Calculated properties

Q: What does r2SCAN shifted to the HSE06 gap give for RuAcO4Br (space group C2/m)?
A: The calculated onset above band gap is 0.29 eV, the onset of direct absorption at 10 per μm is 2.52 eV, the direct absorption at 589 nm is 0.00 per μm and the efficiency of an ideal solar cell 0.5 μm thick by direct absorption is 12.7 %.

Q: What does r2SCAN give for InTl2CsF6 (space group R-3m)?
A: The energy above hull is 14 meV/atom, the cohesive energy is 3.77 eV/atom, the density is 5.50 g/cm³ and the formation energy with spin-orbit coupling is -2.484 eV/atom.

Task: estimate the r2SCAN result for CuMg5 (space group P4/mmm).
Answer: states at the Fermi level 0.36 per eV per atom

Q: What does r2SCAN give for Sc2FeRuRh4B2 (space group P4/mbm)?
A: The electrons per atom (filled shells, Rh 4d) is 8.3, the band centre from the Fermi level (filled shells, Rh 4d) is -3.09 eV, the electrons per atom (filled shells, B 2p) is 2.5 and the band centre from the Fermi level (filled shells, B 2p) is -4.35 eV.

Task: estimate the r2SCAN result for AlAu2Y2 (space group P4/mbm).
Answer: unscreened plasma energy of free electrons 4.44 eV, least unscreened plasma energy over polarisations 3.82 eV, lowest plasmon 11.16 eV, plasmonic quality −ε1/ε2 at 633 nm 0.81, sunlight absorbed by an opaque piece 37 % and daylight through a 10 nm film 36 %

Task: estimate the r2SCAN result for RhAgSe2 (space group P6_3/mmc).
Answer: elastic constant (C11) 111 GPa, elastic constant (C12) 45.5 GPa, elastic constant (C13) 59.3 GPa, elastic constant (C33) 215 GPa and elastic constant (C44) 4.7 GPa

Task: estimate the r2SCAN+rVV10 result for CsPaH2Cl8 (space group P-1).
Answer: elastic constant (C24) 0.7 GPa, elastic constant (C25) -2.1 GPa, elastic constant (C26) 0.1 GPa, elastic constant (C34) -0.7 GPa, elastic constant (C35) 3.1 GPa and elastic constant (C36) 1.6 GPa

Q: What does r2SCAN+U give for CrTi3V2P6O24 (space group R3)?
A: The electron density of states mass is 16 m_e, the effective density of conduction states at 300 K is 1.5e+21 per cm³, the distance to the next conduction band of its spin is 0.12 eV, the distance to the conduction bottom of the other spin is 0.09 eV, the hole density of states mass is 14 m_e and the effective density of valence states at 300 K is 1.3e+21 per cm³.